DFT results

r2SCAN predicts that Pd8Au2Al (C2/m) has a net spin moment of 0.0 μB/atom.

HSE06 gives the gadolinium titanium oxide GdTiO3 (Pnma, no. 62) a frequency of the highest optical mode at Γ calculated with the HSE06 hybrid functional, neglecting LO–TO splitting of 675 cm^-1, a Raman scattering efficiency of the strongest peak above 50 cm⁻¹ (HSE06) of 415.0 10⁻⁹ per cm and steradian, a total Raman scattering efficiency above 50 cm⁻¹ (HSE06, LO modes excluded) of 1676.0 10⁻⁹ per cm and steradian, a strongest-peak-to-total Raman area ratio A_peak/A_total (HSE06) of 25 % and an ω of the strongest Raman mode in HSE06 of 636 cm^-1.

r2SCAN predicts that BaSr2Ga4 intermetallic (Immm, no. 71) has a heat of formation of -0.5 eV/atom.

r2SCAN with the coupling to phonons predicts that the hafnium titanium nitride HfTi4N4 (C2/m, no. 12) has a r2SCAN Sommerfeld coefficient of 21.94 mJ/(mol K²).

r2SCAN predicts that Nb2Cr2C3 (Cmcm) has a bulk modulus B_0 of 217 GPa.

r2SCAN predicts that Ti4CN3 (I4/mmm, no. 139) has a ρ_calc of 5.29 g cm⁻³, an energy above the convex hull of competing phases of -3 meV atom⁻¹, a cohesive energy of the solid of 6.82 eV/atom and a D(E_F) of 0.31 per eV per atom.

r2SCAN+rVV10 gives CrOF (Pmmn, no. 59) a rigidity modulus of 62 GPa and an elastic modulus (E) of 148 GPa.

HSE06 gives the magnesium zinc oxide MgZn7O8 (Cm, no. 8) a theoretical band gap E_g of 2.8 eV.

r2SCAN gives the yttrium gallium nitride Y6Ga2N (Fm-3m, no. 225) a heat of formation of -0.7 eV/atom.

r2SCAN predicts that Ba4BiAsO (I4mm, no. 107) has a ρ_calc of 5.63 g cm⁻³, an energy above the convex hull of competing phases of -8 meV atom⁻¹ and a cohesive energy of the solid of 4.05 eV/atom.

TASK predicts that olivine-type Ca2GeS4 has a theoretical TASK band gap indirectness (E_dir − E_g) of 0.00 eV.

r2SCAN gives the osmium germanide Os3Ge7 (Im-3m, no. 229) a net spin moment of 0.0 μB/atom.